Calculated properties

According to vdW-DF-cx, NaCl-type lanthanum arsenide ((001) biaxial strain, ε = +1.5%) has an energy relative to the unstrained structure of 6.812 meV atom⁻¹ and an average in-plane stress (σxx + σyy)/2 (tensile > 0) of 2.506 GPa. At the GGA-PBE level, Na3TaNb2O9 [P-3m1] (+3% biaxial strain in the (0001) plane, other dimensions held) (remark: doubtful) shows an energy relative to the unstrained structure of 27.22 meV atom⁻¹. According to MACE-MPA-0 (machine-learned potential), Co2 Pd1 [#164] ((0001) biaxial strain, ε = -1.5%) has an energy relative to the unstrained structure of 7.581 meV atom⁻¹ and an average in-plane stress (σxx + σyy)/2 (tensile > 0) of -6.691 GPa. At the SevenNet-0 (machine-learned potential) level, Fe2Co3Ni [Cm] (+0.75% biaxial strain in the (100) plane) shows an energy relative to the unstrained structure of 0.596 meV atom⁻¹ and an average in-plane stress (σxx + σyy)/2 (tensile > 0) of 1.157 GPa. At the r²SCAN level, a sheet of C (+2.25% uniaxial strain in its plane, at right angles to a shortest lattice vector) shows an energy relative to the unstrained structure of 13.71 meV atom⁻¹ and a uniaxial membrane stress (negative in compression) of 7.725 N/m. At the PET-OMat-S (machine-learned potential) level, manganese orthotellurate [#148] ((11-20) biaxial strain, ε = -2.25%) (remark: not the ground state) shows an energy relative to the unstrained structure of 7.851 meV atom⁻¹ and an average in-plane stress (σxx + σyy)/2 (tensile > 0) of -4.475 GPa. According to GGA-PBEsol, stannite copper manganese tin sulfide (+3% biaxial strain parallel to (110), zero out-of-plane strain) (remark: doubtful) has an energy relative to the unstrained structure of 16.81 meV atom⁻¹. At the EAM (force field) level, Ti4CoAl7 [Imm2] (-3% biaxial strain in the (001) plane) shows an energy relative to the unstrained structure of 9.932 meV atom⁻¹ and an average in-plane stress (σxx + σyy)/2 (tensile > 0) of -3.347 GPa.